According to PBEsol, hexagonal MnFeGe (P63/mmc, hexagonal) (under 6 GPa) has a D(E) averaged from about 0.2 eV below to about 0.2 eV above EF of 0.726 states/eV per atom, a spin polarization near the Fermi level of 2.80 % and a largest atomic spin magnetic moment of 2.197 μB.